Crystal & Symmetry & Case & Theory & Remark & Result \\
\hline
cation-codoped polar orthorhombic HfO$_{2}$ containing Sc (3.12% of cation sites) and P (3.12% of cation sites) & - & fully relaxed, single Hf$_{30}$ScPO$_{64}$ SQS & r²SCAN+rVV10 & not checked against measurements & K$_{VRH}$ 211 GPa; VRH shear modulus 108 GPa \\
Ag & No. 225 & substitutional V on the Ag site at the 1/2⟨110⟩ edge dislocation, 1/2⟨110⟩(111) slip system, dislocation line along ⟨112⟩, one defect every 9.9 Å along the dislocation & r²SCAN on PBEsol geometries & this method missed its lab check; only the best place tried, as it's hardly bound or is repelled & binding energy to the dislocation (positive = attractive) -0.03 eV \\
ZnTe (zinc telluride) & - & Zn vacancy, q = -2, defect density 1×10²⁰ cm⁻³, without phonon-carrier scattering & r²SCAN + T-matrix and Boltzmann transport & this method missed its lab check on dopants that give free carriers; the defect's scattering is probably a little low; a lower structure may have been missed; this charge state may not be the stable one & lattice thermal conductivity (T = 300 K, boundary mean free path Λ$_{b}$ = 20 nm) 2.32 W/(m K); lattice thermal conductivity (T = 300 K, boundary mean free path Λ$_{b}$ = 100 nm) 4.22 W/(m K); lattice thermal conductivity (T = 300 K, boundary mean free path Λ$_{b}$ = 1000 nm) 7.49 W/(m K) \\
AlN(10$\bar{1}$0) fully covered with Al-NH$_{2}$ and N-H groups (one NH$_{2}$ per top Al, one H per top N) & - & C atom (in C2H5Zn; bonded to 3 H and C) of the adsorbed product of the step N-H* + ZnEt2 → N-ZnEt* + C2H6, at a coverage of 1.08/nm² & PBEsol ΔSCF on r²SCAN+rVV10 geometries & not checked against measurements; the product may have lower forms & carbon 1s binding-energy shift relative to gas-phase Zn(C2H5)2 C bonded to 3 H and C -1.25 eV \\